First-principles data

When neutral V_{Sb} (10-fold site) in rhombohedral InAu2BiSb2 (R3m) (24-atom cell) is calculated with DFT (PBE), the average outward movement of the atoms coordinating the defect site is -0.123 angstrom and the maximum displacement of a host atom from its unrelaxed position is 0.863 angstrom.
We ran DFT (PBEsol) on neutral Sn_{Ge} (next to 2 Si and 2 Sn) in orthorhombic SnSi3Ge4 (Pmm2) (32-atom cell) and found that its average outward movement of the atoms coordinating the defect site is 0.128 angstrom and its maximum displacement of a host atom from its unrelaxed position is 0.134 angstrom.
When neutral Ge_{W} in tetragonal WGeSi (I4mm) (27-atom cell) is calculated with DFT (PBEsol), the average outward movement of the atoms coordinating the defect site is 0.055 angstrom and the maximum displacement of a host atom from its unrelaxed position is 0.070 angstrom.
We ran DFT (r2SCAN) on neutral V_{Mg} in tetragonal MgZn2As2P4 (P-42m) (36-atom cell) and found that its average outward movement of the atoms coordinating the defect site is -0.136 angstrom and its maximum displacement of a host atom from its unrelaxed position is 0.866 angstrom.
We ran PBE+D3(BJ) on neutral V_{S} (site 5 of 7) in monoclinic Mo4S7Se (Pm) (24-atom cell) and found that its average outward movement of the atoms coordinating the defect site is -0.026 angstrom and its maximum displacement of a host atom from its unrelaxed position is 0.038 angstrom.
When neutral V_{Si} (site 9 of 9) in monoclinic GeSi9 (Cm) (30-atom cell) is calculated with DFT (r2SCAN), the average outward movement of the atoms coordinating the defect site is -0.134 angstrom and the maximum displacement of a host atom from its unrelaxed position is 0.205 angstrom.
We ran DFT (PBE) on neutral V_{Sc} (site 2 of 2) in triclinic Sc2YInAl2N6 (P1) (36-atom cell) and found that its average outward movement of the atoms coordinating the defect site is 0.326 angstrom and its maximum displacement of a host atom from its unrelaxed position is 0.504 angstrom.
When neutral V_{Sn} (site 3 of 4) in orthorhombic Sn4Si3GeO16 (Imm2) (24-atom cell) is calculated with DFT (PBE), the average outward movement of the atoms coordinating the defect site is 0.067 angstrom and the maximum displacement of a host atom from its unrelaxed position is 0.132 angstrom.
We ran DFT (r2SCAN) on neutral V_{K} in hieratite (K2SiF6) (36-atom cell) and found that its average outward movement of the atoms coordinating the defect site is 0.074 angstrom and its maximum displacement of a host atom from its unrelaxed position is 0.079 angstrom.
We ran DFT (r2SCAN) on neutral V_{Sc} (site 3 of 3) in trigonal Sc5InN6 (P-3m1) (48-atom cell) and found that its average outward movement of the atoms coordinating the defect site is 0.125 angstrom and its maximum displacement of a host atom from its unrelaxed position is 0.125 angstrom.
We ran DFT (PBE) on a neutral Mo vacancy in vacancy-ordered double perovskite Cs2MoCl6 (Fm-3m) (36-atom cell) and found that its average outward movement of the atoms coordinating the defect site is 0.706 angstrom and its maximum displacement of a host atom from its unrelaxed position is 0.706 angstrom.
When neutral V_{Mo} in monoclinic TiNbMoSi6 (P2) (36-atom cell) is calculated with DFT (r2SCAN), the average outward movement of the atoms coordinating the defect site is -0.048 angstrom and the maximum displacement of a host atom from its unrelaxed position is 0.141 angstrom.
When a neutral Ti-on-Si antisite in TiSi (Cmmm) (32-atom cell) is calculated with DFT (PBEsol), the average outward movement of the atoms coordinating the defect site is 0.003 angstrom and the maximum displacement of a host atom from its unrelaxed position is 0.080 angstrom.
When neutral V_{Te} (6-fold site) in rhombohedral Sb2Te3 (R-3m) (35-atom cell) is calculated with PBE+D3(BJ), the average outward movement of the atoms coordinating the defect site is -0.142 angstrom and the maximum displacement of a host atom from its unrelaxed position is 0.168 angstrom.
When neutral V_{N} (site 2 of 6) in trigonal Ga2AlN3 (P3m1) (48-atom cell) is calculated with DFT (PBEsol), the average outward movement of the atoms coordinating the defect site is -0.025 angstrom and the maximum displacement of a host atom from its unrelaxed position is 0.088 angstrom.
When neutral V_{Te} in trigonal WMoSe3Te (P3m1) (24-atom cell) is calculated with rev-vdW-DF2, the average outward movement of the atoms coordinating the defect site is -0.127 angstrom and the maximum displacement of a host atom from its unrelaxed position is 0.163 angstrom.
We ran DFT (PBEsol) on a neutral F vacancy in rutile MgF2 (P42/mnm) (24-atom cell) and found that its average outward movement of the atoms coordinating the defect site is 0.006 angstrom and its maximum displacement of a host atom from its unrelaxed position is 0.020 angstrom.
We ran PBE+D3(BJ) on neutral Te_{In} in trigonal InGa3Te4 (P3m1) (32-atom cell) and found that its average outward movement of the atoms coordinating the defect site is 0.242 angstrom and its maximum displacement of a host atom from its unrelaxed position is 1.167 angstrom.
When neutral Al_{Ga} (site 1 of 3) in monoclinic In2Ga3Al3N8 (Pm) (32-atom cell) is calculated with DFT (PBEsol), the average outward movement of the atoms coordinating the defect site is -0.044 angstrom and the maximum displacement of a host atom from its unrelaxed position is 0.048 angstrom.
We ran DFT (PBE) on neutral Al_{Ga} in monoclinic InGaAl2N4 (Pm) (32-atom cell) and found that its average outward movement of the atoms coordinating the defect site is -0.057 angstrom and its maximum displacement of a host atom from its unrelaxed position is 0.060 angstrom.
We ran DFT (PBEsol) on a neutral C vacancy (site 4 of 5) in MoSi4C5 (R3m) (40-atom cell) and found that its average outward movement of the atoms coordinating the defect site is 0.047 angstrom and its maximum displacement of a host atom from its unrelaxed position is 0.053 angstrom.
We ran DFT (PBE) on a neutral La-on-Al antisite in Li2LaAl (Fm-3m) (32-atom cell) and found that its average outward movement of the atoms coordinating the defect site is 0.183 angstrom and its maximum displacement of a host atom from its unrelaxed position is 0.373 angstrom.
We ran DFT (PBE) on neutral V_{Nb} in delta′-NbN (P6_3/mmc) (36-atom cell) and found that its average outward movement of the atoms coordinating the defect site is 0.092 angstrom and its maximum displacement of a host atom from its unrelaxed position is 0.111 angstrom.
When a neutral Te vacancy in trigonal Te (P3221) (27-atom cell) is calculated with r²SCAN+D3(BJ), the average outward movement of the atoms coordinating the defect site is -0.344 angstrom and the maximum displacement of a host atom from its unrelaxed position is 0.375 angstrom.